crystal; symmetry; case; functional; remark; formation energy [eV/atom]
CrSBr; Pmmn; freestanding sheet, number of layers: 1; PET-OMat-S (machine-learned potential); doubtful: it includes the strain energy of another functional's geometry; -0.8
Sn2Ag2CuCo3; Pmm2; -; PET-OMat-S (machine-learned potential); -; 0.2
Cd6TeSSe4; Cm; -; DFT-PBEsol; -; -0.5
RbCsO2; Imm2; -; DFT-PBEsol; -; -1.1